Computed values

| Formula | Space group | System | Method | Remark | Line resistivity at 295 K (5 nm CD, aspect ratio 1) [μΩ·cm] | Line resistivity at 295 K (10 nm CD, aspect ratio 1) [μΩ·cm] | Line resistivity at 295 K (20 nm CD, aspect ratio 1) [μΩ·cm] |
|---|---|---|---|---|---|---|---|
| orthorhombic tantalum monoboride (TaB) | Cmcm, No. 63 | (101) top surface, current along [10-1], single crystal with fully diffuse surfaces | r²SCAN + a Boltzmann size-effect model | not checked against measurements; its bulk resistivity comes from a calculation that missed its lab check | 40.1 | 25.1 | 17.3 |